gaseous imidazole; ωB97X-D3(BJ); minimum Hirshfeld charge on a single CH group 0.02 e; most positive Hirshfeld charge on a single CH group 0.12 e; Hirshfeld partial charge on the NH unit 0.08 e; Hirshfeld atomic charge of the N with no bonds to H -0.24 e
gaseous pyrrole⁺, doublet, cation of: pyrrole; ωB97X-D3(BJ); minimum Hirshfeld charge on a single CH group 0.12 e; most positive Hirshfeld charge on a single CH group 0.28 e; Hirshfeld partial charge on the NH unit 0.19 e; lowest spin population on any one CH group from Hirshfeld analysis 0.1; highest Hirshfeld spin population among the CH groups 0.40; Hirshfeld spin density on the NH group 0.01